Calculated properties

formula; symmetry; case; method; remark; result
amorphous Ga-Zn oxide (Ga:Zn = 1:1); -; "Ga atom (neighbours O at 1.87, 1.92, 1.99 and 2.21 Å; nearest metal Ga at 2.89 Å; 1.8 Å from the defect) with the most spin in its sphere at an O vacancy (charge +1; the missing O was bonded to 2 Ga and 1 Zn; nearest metals Ga at 1.8 Å, Zn at 2.0 Å, Ga at 2.7 Å, Ga at 3.5 Å and Ga at 3.6 Å)"; HSE06 on r²SCAN geometries; "a learned potential made the glass; this form is never the stable one in HSE06"; "s-orbital spin population in the atom's PAW sphere 0.143 electrons; spin-up minus spin-down p occupancy of the atom's PAW sphere 0.119 electrons; d spin density integrated over the atom's PAW sphere 0.005 electrons"
α-quartz silica; P3221, #154; Cu incorporated on the Si sublattice, charge -1, spin 1, about C2 symmetry, nucleus: Si with 4 O at 1.59 to 1.63 Å, 3.11 Å from the atom with the most spin, mean of 2 alike; r²SCAN on HSE06 geometries; the isotropic part lacks core polarization; "²⁹Si a_iso -1.10 MHz; ²⁹Si anisotropic hyperfine parameter b (with A∥ = a + 2b) -1.25 MHz"
gaseous LaCl2(NMe2)⁻; -; doublet, anion of: dichloro(dimethylamido)lanthanum; ωB97X-D3(BJ); -; "La Hirshfeld charge 0.23 e; Hirshfeld net atomic charge on each chlorine -0.43 e; Hirshfeld (stockholder) charge on the dimethylamido moiety -0.38 e; Hirshfeld atomic spin population of lanthanum 0.94; spin population (Hirshfeld) of each chlorine atom 0.01; NMe2 Hirshfeld spin population 0.03"
Si; Fd-3m; cleavage through a sheet of Ti on Si sites in the (111) plane, 1.95 Ti per nm² or 1 per 4 primitive cells of the plane, neutral cell, cut between atomic planes 2.36 Å apart, with Ti on the relaxed surface after cleaving; r²SCAN; -; "Ti Bader charge 1.21 e; shortest Ti-Si interatomic distance 2.357 angstrom; Ti height above the topmost host atom -1.32 angstrom"
wurtzite aluminum nitride; P63mc, #186; N-on-Al antisite, charge -1, spin 1/2, about Cs symmetry, nucleus: Al with 4 N at 1.85 to 1.92 Å, 2.98 Å from the atom with the most spin, mean of 2 alike; r²SCAN on HSE06 geometries; -; "e²qQ/h of ²⁷Al 5.70 MHz; net spin within the atom's Voronoi cell 0.005 electrons"
Al; Fm-3m; under a constant hydrostatic tension of 2 GPa, in tension along [111], other stresses relaxed, stress and strain counted from the hydrostatic state; GGA-PBEsol; past the first instability in r2SCAN; "true stress σ at a tensile strain of 32.5% 9.77 GPa; true stress σ at a tensile strain of 35% 9.64 GPa"
hydroxylated monoclinic ZrO2(-111) with 4.5 bridging OH nm⁻²; -; reaction OH* + BuPO3H2 → O2P(OH)Bu* + H2O (BuPO3H2 = butylphosphonic acid), cell footprint 1.33 nm², gas pressure set to 10 Pa; transition-state theory on optB88-vdW//r²SCAN+rVV10; "r2SCAN+rVV10 missed its lab check on sticking probabilities; an upper limit; includes a rearrangement of the surface; no saddle was found; with estimated vibrations"; "lg(r_net / s⁻¹) per site, competing pathways excluded, T = 150 °C 4.3; lg(r_net / s⁻¹) per site, competing pathways excluded, T = 250 °C 4.3; lg(r_net / s⁻¹) per site, competing pathways excluded, T = 350 °C 4.3; lg(r_net / s⁻¹) per site, competing pathways excluded, T = 450 °C 4.2"
Si(nPr)Cl3 adsorbed on bare Ru(0001); -; coverage 0.99 per nm², reacted: split into SiC3H7Cl2 (on Ru) and Cl (on Ru), 1 Si-Cl bond opened; rev-vdW-DF2; "the same calculation in r2SCAN+rVV10 missed its lab check; other products may be lower"; reactive adsorption energy relative to the gas-phase molecule (negative = exothermic) -3.01 eV